Computed values

Compound, Case, Theory, Remark, Transition level above valence band (+2/0) [eV]
Ca interstitial in a-Zn2SiO4, mean over cells' lowest sites, PBEsol on r2SCAN geometries, "not checked against measurements; a learned potential made the glass; charge or spin leaves the guest in some cells; a charge between them is left out, as it didn't stay on the guest", 2.26